Calculated properties

Crystal, Space group, Functional, Remark, net magnetic moment μ [Bohr magnetons per atom]
β-Co2(OH)3Cl, -, r²SCAN, -, 0.33
Ni2O3, No. 12, r²SCAN+U, -, 0.60
FeThF6, No. 2, r²SCAN+U, the magnetic order is undecided, 0.50
ZrAuAl, No. 194, r²SCAN, -, 0.00
Y2Th6C, No. 139, r²SCAN+rVV10, -, 0.00
Lu3HfN4, No. 221, r²SCAN, -, 0.00
CaO6, No. 25, r²SCAN, -, 0.00
NiCoFeO4, No. 91, r²SCAN+U, -, 0.43
Li2CrO3, No. 2, r²SCAN+U, the magnetic order is undecided, 0.33
Y2SbO2, No. 139, r²SCAN, -, 0.00
LiCuMnSe2, No. 11, r²SCAN, -, 0.00
Na3Mn2Cl8, No. 15, r²SCAN+U, the magnetic order is undecided, 0.69
CsHgOBr, No. 62, r²SCAN+rVV10, -, 0.00
NpOsPt, No. 156, GGA-PBE, -, 1.22
TaBeB, No. 194, GGA-PBE, -, 0.00
NaNb6O15F, Amm2, HSE, -, 0.00
La8Ru3I4, No. 166, GGA-PBEsol, -, 0.00
Ni3Ga7, No. 229, GGA-PBE, -, 0.00
WO2I2, No. 15, HSE06+D3, -, 0.00
Ba2TmNbO6, Fm-3m, r²SCAN, 4f moments left out, 0.00
Rb2Ag2F5, No. 123, r²SCAN, the magnetic order is undecided, 0.00
UO2(OH)2·H2O, No. 46, r²SCAN+rVV10, -, 0.00
NiRhO(AsO4), C2/c, r²SCAN+U, -, 0.00
Ca2EuB6, No. 191, r²SCAN, -, 0.78
TiNI, No. 156, r²SCAN+rVV10, -, 0.00
EuHfN2, No. 227, r²SCAN, -, 1.69
Nb2W3S2, I4/mmm, r²SCAN+rVV10, -, 0.00
Ba3WO3(BO3)2, No. 160, r²SCAN, -, 0.00
LiMnRuO4, Imma, r²SCAN+U, -, 0.29
NdC4SeF, No. 1, r²SCAN+rVV10, 4f moments left out, 0.00
LuSbO4, P-1, r²SCAN, -, 0.00
LuSbF6, No. 8, PBE0, -, 0.00